DD-r2SCAN predicts that a Zn–Si defect pair (Zn_Ga–Si_Ga) in indium gallium zinc oxide InGaZnO4 (P2/m) (cation-ordered structure, total magnetic moment 1 μB for q = +1 and 0 μB for q = 0) (remark: the carrier changes its orbital on the way; from an extrapolated curve; such barriers missed their lab check, and real ones can be far lower) has a classical hole trapping barrier from configuration-coordinate potential energy curves, defect charge 0 before capture of 0.00 eV.
hybrid DFT (HSE06) gives vanadium (V, which isn't a vacancy) on Hf's site in HfSiO4 (I41/amd) (net spin 2 μB at charge -1 and 3 μB at charge -2) (remark: from an extrapolated curve; such barriers missed their lab check, and real ones can be far lower) a classical barrier for electron capture at charge state -1 (configuration-coordinate diagram) of 0.11 eV.